First-principles data

With r2SCAN meta-GGA, we obtain for La4Sn5Si2 (#10) a ⟨V_Bader⟩(La) of 24.5 Å^3, a ⟨V_Bader⟩(Sn) of 32.3 Å^3 and a ⟨V_Bader⟩(Si) of 24.8 Å^3.

Calculations on Rb4K2In2O5 (#12) with r2SCAN meta-GGA yield a ⟨V_Bader⟩(Rb) of 26.5 Å^3, a ⟨V_Bader⟩(K) of 20.3 Å^3, a ⟨V_Bader⟩(In) of 21.5 Å^3 and a ⟨V_Bader⟩(O) of 19.1 Å^3.

Calculations on Ca2LaPd9 (#166) with r2SCAN meta-GGA yield a ⟨V_Bader⟩(Ca) of 13.4 Å^3, a ⟨V_Bader⟩(La) of 21.2 Å^3 and a ⟨V_Bader⟩(Pd) of 19.4 Å^3.

With r2SCAN meta-GGA, we obtain for Y2Ge5 (Pmmn) a ⟨V_Bader⟩(Y) of 15.6 Å^3 and a ⟨V_Bader⟩(Ge) of 23.2 Å^3.

Calculations on WPt3 (#59) with r2SCAN meta-GGA yield a ⟨V_Bader⟩(W) of 12.6 Å^3 and a ⟨V_Bader⟩(Pt) of 16.1 Å^3.

Calculations on Y4IrPd3 (P4/mmm) with r2SCAN meta-GGA yield a ⟨V_Bader⟩(Y) of 15.0 Å^3, a ⟨V_Bader⟩(Ir) of 27.8 Å^3 and a ⟨V_Bader⟩(Pd) of 26.7 Å^3.

With r2SCAN meta-GGA, we obtain for La3Rh8In (R3m) a ⟨V_Bader⟩(La) of 19.3 Å^3, a ⟨V_Bader⟩(Rh) of 17.9 Å^3 and a ⟨V_Bader⟩(In) of 18.4 Å^3.

With r2SCAN+rVV10, we obtain for Tl2NpSnS4 (#10) a ⟨V_Bader⟩(Tl) of 30.2 Å^3, a ⟨V_Bader⟩(Np) of 19.6 Å^3, a ⟨V_Bader⟩(Sn) of 21.8 Å^3 and a ⟨V_Bader⟩(S) of 27.7 Å^3.

With r2SCAN meta-GGA, we obtain for CsNaSeO4 (P63) a ⟨V_Bader⟩(Cs) of 37.0 Å^3, a ⟨V_Bader⟩(Na) of 9.2 Å^3, a ⟨V_Bader⟩(Se) of 8.6 Å^3 and a ⟨V_Bader⟩(O) of 19.6 Å^3.

Calculations on ZnSb (#44) with r2SCAN+rVV10 yield a ⟨V_Bader⟩(Zn) of 17.8 Å^3 and a ⟨V_Bader⟩(Sb) of 32.9 Å^3.

Calculations on BaSrSn (#62) with r2SCAN meta-GGA yield a ⟨V_Bader⟩(Ba) of 34.8 Å^3, a ⟨V_Bader⟩(Sr) of 24.2 Å^3 and a ⟨V_Bader⟩(Sn) of 65.6 Å^3.

With r2SCAN meta-GGA, we obtain for Nb6RhPt (Pm-3) a ⟨V_Bader⟩(Nb) of 15.4 Å^3, a ⟨V_Bader⟩(Rh) of 21.4 Å^3 and a ⟨V_Bader⟩(Pt) of 23.3 Å^3.